Gd3NbO7 in Cmcm, no. 63 | r2SCAN meta-GGA | hole mass (along a) 1.1 m_e | hole mass (along b) 3.1 m_e | hole mass (along c) 3.8 m_e